DFT results

Compound	Space group	Case	Method	Remark	Result
Sc3Zn7Ga2	C2/m, no. 12	(1 0 0) slab, 12.7 Å thick film	r2SCAN meta-GGA	-	avg. NN distance r_NN 2.624 Å; distance between the top and bottom atomic planes of the slab 11.34 Å; minimum distance between any two atoms 2.422 Å
ZnV2O4	R3m, no. 160	point defect Va_{Zn}⁰ (4-fold site), 28-atom host supercell	N12	doubtful: the run may have ended in a false, metastable or unconverged electronic or spin state	computed gap between the highest occupied and lowest unoccupied levels 0.000 eV
Rb2MgClBr3	Immm, no. 71	(1 0 0) slab, 5.0 Å thick film	HSE06 hybrid DFT	-	computed smallest direct gap 5.227 eV
YFeF6	Fm-3m, no. 225	-	HSE06 hybrid DFT	-	formation energy per atom -3.51 eV/atom
LaAuAl	Imm2, no. 44	(1 0 0) slab, 6.9 Å thick film	GGA-PBEsol	-	computed band-gap energy 0.00 eV
SiTe	Cmc2_1, no. 36	2D form, 2-layer	HISS+SOC	-	electron affinity (EA) 3.71 eV
RbYIn2Cl6	R3	neutral Y interstitial, 30-atom cell	GGA-PBEsol	-	maximum host-atom displacement 2.357 Å
Ga2Al3N3P2	R3m, no. 160	point defect Si_{P} (next to 1 Al and 3 Ga), 1/8 substitution	r2SCAN meta-GGA	-	average DOS within approximately ±0.4 eV of the Fermi level 0.090 states/eV per atom
Cs2Rb2TeSe	Imma	-	r2SCAN meta-GGA	-	calculated density 3.475 g/cm³; avg. NN distance r_NN 3.614 Å; lattice parameter a 8.511 Å; b-axis lattice constant 8.528 Å; lattice parameter c 16.94 Å; average nearest-neighbor distance around Te (CN = 8) 3.755 Å
Sc2Sn5Ge	Amm2	-	PET-MAD-S 1.6 (machine-learned potential)	doubtful: the cell and its end members may not have kept one structure	alloy formation enthalpy from the P63/mmc parent compounds ScGe3 and ScSn3 -47.14 meV atom⁻¹
CaPd2Sn	P6_3/mmc, no. 194	(10-10) slab, 7.9 Å thick film	HSE12	doubtful: it includes the strain energy of another functional's geometry	surface energy per unit area 1.13 J m⁻²
ordered Hf0.8Zr0.2Se2	C2/m, no. 12	point defect Va_{Se}⁰ (site 1 of 3), 45-atom host supercell	HSE06+D3(BJ)	-	computed maximum gap around the Fermi energy 1.368 eV; computed gap between the highest occupied and lowest unoccupied levels 0.000 eV
Y6ScInN8	P2/m, no. 10	-	optB88-vdW	-	computed maximum gap around the Fermi energy 0.504 eV; computed gap between the highest occupied and lowest unoccupied levels 0.504 eV
In5GaAsSb5	P3m1, no. 156	point defect Te_{As}, 1/4 substitution	GGA-PBEsol	-	computed gap between the highest occupied and lowest unoccupied levels 0.000 eV
Fe5Sn	P-3m1, no. 164	(10-10) slab, 10.6 Å thick film	HSE06 hybrid DFT	-	computed band-gap energy 0.00 eV
Mn4AuC2As	P-6m2, no. 187	point defect Va_{C}⁰, 32-atom host supercell	HSE06 hybrid DFT	-	average DOS within approximately ±0.4 eV of the Fermi level 0.376 states/eV per atom; spin polarization near the Fermi level -17.95 %; net spin magnetic moment per cell 49.73 μB; largest local spin magnetic moment μ_spin 3.541 μB
CrAl3	-	(0001) film, about 9 Å thick, with In for the outermost Al	MS0	-	net spin moment 0.73 μB per atom
YSc3Al4O12	Pm	-	SevenNet-0 (machine-learned potential)	-	incompressibility 203 GPa
Sc4NS	C2/m, no. 12	point defect Br_{S}, 1/6 substitution	GGA-PBEsol	-	average DOS within approximately ±0.4 eV of the Fermi level 0.674 states/eV per atom
TlNi3O6	C2/m, no. 12	(0 1 0) slab, 8.4 Å thick film	r2SCAN+rVV10	doubtful: it includes the strain energy of another functional's geometry	surface energy per unit area 1.17 J m⁻²
Mg4Pd3In	P4/mmm, no. 123	point defect Mg_{In}⁰, 32-atom supercell, elemental reference states	PET-MAD-S 1.6 (machine-learned potential)	-	formation energy 0.33 eV
HfW3Mo4N8	Pm	-	TM	-	average DOS within approximately ±0.4 eV of the Fermi level 0.371 states/eV per atom
B2 MnPd	Pm-3m, no. 221	point defect Ag_{Mn}, with 25% silver	r2SCAN meta-GGA	not the ground state	lattice parameter a 3.133 Å; avg. dopant–NN distance (8 neighbors) 2.713 Å; relative change in mean atomic volume 2.249 %
Ga7P2As2Sb3	P1, no. 1	point defect Al_{Ga} (next to 4 Sb), 1/14 substitution	PET-OMat-S+D3(BJ) (machine-learned potential)	-	substitution energy 0.09 eV